When CoLiK2H6 (#164) is calculated with DFT-HSE06, the calculated least direct gap is 4.54 eV and the calculated band gap with spin-orbit coupling is 4.48 eV.

We ran r2SCAN+rVV10 on CaAgSb (P21/m) and found that its calculated least direct gap is 0.35 eV and its calculated band gap with spin-orbit coupling is 0.26 eV.

When tetragonal spinel lithium zinc niobate is calculated with DFT-HSE06, the calculated least direct gap is 4.72 eV and the calculated band gap with spin-orbit coupling is 4.58 eV.

We ran r2SCAN+U+rVV10 on Fe2PbKI8 (#1) and found that its calculated least direct gap is 1.22 eV and its calculated band gap with spin-orbit coupling is 1.05 eV.